First-principles data

gas-phase dissociation Cu(acac)(py)⁻ → Cu(acac)⁻ + pyridine, acac: acetylacetonato, py: pyridine by ωB97M-V//ωB97X-D3(BJ) (remark: not checked against measurements) -> 0 K dissociation energy 1.39 eV
gas-phase dissociation PH2(hmds)⁺ → PH2 + hmds⁺ (rearranged), hmds: bis(trimethylsilyl)amido by ωB97M-V//ωB97X-D3(BJ) (remark: not checked against measurements) -> 0 K dissociation energy 1.46 eV
gas-phase dissociation YH(tBu)2⁻ (rearranged) → Y(tBu)2 + H⁻ by ωB97M-V//ωB97X-D3(BJ) (remark: not checked against measurements) -> 0 K dissociation energy 2.91 eV
gas-phase dissociation NbCl4(OSiMe3)⁻ → NbCl4 + OSiMe3⁻ by ωB97M-V//ωB97X-D3(BJ) (remark: not checked against measurements) -> 0 K dissociation energy 4.08 eV
gas-phase dissociation SbCl2(OtBu)⁺ → SbCl(OtBu)⁺ + Cl by ωB97M-V//ωB97X-D3(BJ) (remark: not checked against measurements; the ion is at best metastable) -> 0 K dissociation energy 1.51 eV
the gas-phase dissociation Co(CO)(NO)(NMe3)⁺ → Co(CO)(NO) + NMe3⁺ by ωB97M-V//ωB97X-D3(BJ) (remark: not checked against measurements; spin-contaminated) -> 0 K dissociation energy 2.66 eV
gas-phase dissociation SeH(NEt2)⁺ → Se(NEt2) + H⁺ by ωB97M-V//ωB97X-D3(BJ) (remark: not checked against measurements; the ion is at best metastable) -> 0 K dissociation energy 8.66 eV
the gas-phase dissociation Ni(CO)3(CNMe)⁻ (in loosely held pieces) → Ni(CO)3⁻ + CNMe, CNMe: methyl isocyanide by ωB97M-V//ωB97X-D3(BJ) (remark: not checked against measurements; the double hybrid and the other functionals disagree) -> 0 K dissociation energy 0.41 eV
removal of one neutral NiPr$_{2}$ fragment from the free TaCl$_{4}$(NiPr$_{2}$)⁻ ion to leave TaCl$_{4}$⁻ by ωB97M-V//ωB97X-D3(BJ) (remark: not checked against measurements; a ground state's spin is unsure) -> 0 K dissociation energy 3.35 eV
gas-phase dissociation WO2(NEt2)2⁺ → WO2(NEt2) + NEt2⁺ (rearranged) by ωB97M-V//ωB97X-D3(BJ) (remark: not checked against measurements) -> 0 K dissociation energy 1.00 eV
gas-phase dissociation BMe3(thf)⁺ → BMe3 + THF⁺, thf: tetrahydrofuran by ωB97M-V//ωB97X-D3(BJ) (remark: not checked against measurements) -> 0 K dissociation energy 1.56 eV
gas-phase dissociation PMe2(tBu)⁺ → PMe(tBu)⁺ + CH3 by ωB97M-V//ωB97X-D3(BJ) (remark: not checked against measurements) -> 0 K dissociation energy 2.80 eV
gas-phase dissociation AsMe2(OSiMe3)⁺ → AsMe(OSiMe3) + CH3⁺ by ωB97M-V//ωB97X-D3(BJ) (remark: not checked against measurements) -> 0 K dissociation energy 4.49 eV
gas-phase dissociation AsCl2(hmds)⁻ → AsCl2 + hmds⁻, hmds: bis(trimethylsilyl)amido by ωB97M-V//ωB97X-D3(BJ) (remark: not checked against measurements) -> 0 K dissociation energy 2.26 eV
gas-phase dissociation MoO2H(iPr-amd)⁻ → MoO2H + iPr-amd⁻, iPr-amd: N,N'-diisopropylacetamidinato by ωB97M-V//ωB97X-D3(BJ) (remark: not checked against measurements) -> 0 K dissociation energy 3.80 eV
gas-phase dissociation LaCl2(OtBu)⁺ → LaCl(OtBu)⁺ + Cl by ωB97M-V//ωB97X-D3(BJ) (remark: not checked against measurements) -> 0 K dissociation energy 1.50 eV